Calculated properties

r2SCAN meta-GGA run on Ti15NiBi15SbO56 in C2, No. 5 finished: atomic volume = 12.9 Å³ per atom
r2SCAN meta-GGA run on CaIr2Si2 in Pnma finished: atomic volume = 18.2 Å³ per atom
r2SCAN meta-GGA run on Pt4Cu3Ga in I4/mmm finished: atomic volume = 13.7 Å³ per atom
r2SCAN meta-GGA run on BiTaTi in P4/nmm, No. 129 finished: atomic volume = 22.5 Å³ per atom
r2SCAN meta-GGA run on MoHf3Sc2N6 in C2/m, No. 12 finished: atomic volume = 11.2 Å³ per atom
GGA-PBEsol run on V6CN in P-1, No. 2 finished: atomic volume = 11.3 Å³ per atom
r2SCAN meta-GGA run on Nb2CuNaS4 in P21/m, No. 11 finished: atomic volume = 17.9 Å³ per atom
r2SCAN+rVV10 run on GeSi4H2Br in C2/m, No. 12 finished: atomic volume = 20.7 Å³ per atom
r2SCAN meta-GGA run on Na5TlC12(BH4)2 in P-3m1, No. 164 finished: atomic volume = 11.6 Å³ per atom
r2SCAN meta-GGA run on NiTc3 in P63/mmc, No. 194 finished: atomic volume = 13.2 Å³ per atom
r2SCAN meta-GGA run on ZrTiO4 (zirconium titanate) in P2/c, No. 13 finished: atomic volume = 12.9 Å³ per atom
r2SCAN+rVV10 run on PbTe2 in Pnnm, No. 58 finished: atomic volume = 38.3 Å³ per atom
r2SCAN meta-GGA run on Hf6C4S3 in P3m1, No. 156 finished: atomic volume = 15.4 Å³ per atom
r2SCAN+rVV10 run on AgCd4Al(BF4)4F12 in P-1 finished: atomic volume = 11.9 Å³ per atom
r2SCAN meta-GGA run on Nb2ZrN3 in P63/mmc, No. 194 finished: atomic volume = 11.2 Å³ per atom
r2SCAN meta-GGA run on PdPtAl4 in P4/mmm finished: atomic volume = 17.1 Å³ per atom
r2SCAN meta-GGA run on Ti17O32 in I-4m2, No. 119 finished: atomic volume = 11.4 Å³ per atom
HSE06 hybrid DFT run on Si3AsP2 in C2/m finished: atomic volume = 24.2 Å³ per atom
r2SCAN+rVV10 run on In4Se5 in Cmcm, No. 63 finished: atomic volume = 29.2 Å³ per atom
r2SCAN meta-GGA run on Ga16Co7Sc in C2/m, No. 12 finished: atomic volume = 15.6 Å³ per atom
r2SCAN meta-GGA run on Sc2Ca6O9 in P-31m, No. 162 finished: atomic volume = 13.5 Å³ per atom
r2SCAN+rVV10 run on Sn2InZn8BiO8 in Cm, No. 8, NSP calculation finished: atomic volume = 15.0 Å³ per atom
r2SCAN meta-GGA run on Sn2InAgSe2S4 in I41/amd, No. 141 finished: atomic volume = 24.7 Å³ per atom
r2SCAN meta-GGA run on Lu4CoIr3 in Im-3m finished: atomic volume = 18.4 Å³ per atom